Computed values

the study of a defect (r²SCAN+rVV10, against HSE06's band edges) gives interstitial H in Ba5Te2O11 (C2/m) an E$_{form}$ (mid-gap Fermi level, growth conditions favoring the defect) of 0.62 eV.
the study of a defect (r²SCAN+rVV10, against HSE06's band edges) gives Se at the Br position in hexagonal PbThBr$_6$ (P-6, no. 174) an E$_{form}$ (mid-gap Fermi level, growth conditions favoring the defect) of 0.29 eV.
the study of a defect (r²SCAN, against HSE06's band edges) predicts that an interstitial H atom in hexagonal ordered Na$_{0.5}$Li$_{0.5}$O (P6$_3$/mmc, no. 194) has an E$_{form}$ (mid-gap Fermi level, growth conditions favoring the defect) of 0.91 eV.
the study of a defect (r²SCAN+rVV10, against HSE06's band edges) gives P at the S position in orthorhombic K$_3$TaS$_4$ (Pnma, no. 62) an E$_{form}$ (mid-gap Fermi level, growth conditions favoring the defect) of 1.39 eV, an acceptor-related emission peak energy of 1.55 eV and a classical capture barrier of 1.09 eV.